At the HSE06 level, ReTa2RhBi12O28 (P1) shows a calculated VBM–CBM gap of 2.00 eV.
According to RPBE, a (010)-oriented surface of Ir4Pt3PdNi8O32 (Pmm2) has a RPBE adsorption energy of OH of 0.76 eV, a RPBE adsorption energy of OOH of 3.90 eV and a difference in adsorption energies ΔΔE_ads(OH − OOH) at the RPBE level of -3.14 eV.